* O3 adsorbed on bare monoclinic HfO2(-111), coverage 0.76 per nm², intact: r²SCAN+rVV10 deformation energy of the substrate 1.72 eV, adsorbate strain energy (distortion/interaction analysis) 0.39 eV, interaction energy of the deformed adsorbate and surface -3.42 eV, nonlocal correlation contribution to the adsorption energy (dispersion) -0.26 eV, change in zero-point energy upon adsorption 0.04 eV, highest harmonic wavenumber of the adsorbate 1109 1/cm
* iPrOH adsorbed on Si(100)-(2×1), with one H on each dimer atom, 0.85 intact molecules per nm²: r²SCAN+rVV10 deformation energy of the substrate 0.01 eV, adsorbate strain energy (distortion/interaction analysis) 0.01 eV, interaction energy of the deformed adsorbate and surface -0.37 eV, nonlocal correlation contribution to the adsorption energy (dispersion) -0.23 eV